First-principles data

diamond(100)-(2×1) with one H per dimer atom, HCl coverage 1.0 nm⁻² (1.01 nm² surface cell) was studied in r2SCAN+rVV10 (remark: a rebuilt layer, which a real surface needn't reach; from a provisional projection), where its mean H-C ICOHP (added H bonded to 1 C) equals -9.25 eV and its mean H-C bond order ICOBI (added H bonded to 1 C) equals 0.90.

Within r2SCAN+rVV10, hexagonal 4H-SiC(11-20), initially bare, with H adsorbed at 14.9 per nm² (1.07 nm² surface cell) (remark: from a provisional projection) is found to have a mean H-C ICOHP (added H bonded to 1 C) of -8.07 eV and a mean H-C bond order ICOBI (added H bonded to 1 C) of 0.90.